Simulation summary

At the optB88-vdW//r²SCAN+rVV10 level, the reaction O-H* + RuO4 → O-RuO3(OH)* on hydroxylated monoclinic HfO2(-111), with 2.3 terminal OH and 2.3 bridging OH per nm² (1.31 nm² cell) (remark: not checked against measurements; other bonds change too; the reference surface relaxed to a lower form; the surface rearranged as it relaxed) shows an energy change of reaction from isolated reactants to adsorbed products of -0.81 eV.